First-principles data

Within WC, GdLaNO (P2/m) is found to have a magnetic moment of 1.7 μB/atom. Within DFT (PBEsol), Be<sub>4</sub>OSe<sub>3</sub> (P-43m) is found to have an average electronic part of the relative permittivity of 6.193, an average κ<sub>L</sub> at 300 K of 34.61 W/m·K, a lattice thermal conductivity (κ<sub>xx</sub> + κ<sub>yy</sub> + κ<sub>zz</sub>)/3 at 300 K with one isotope per element of 38.67 W/m·K, a long-wavelength refractive index n<sub>∞</sub> averaged over polarisation directions of 2.489 and an optical birefringence (extraordinary minus ordinary) of 0.000.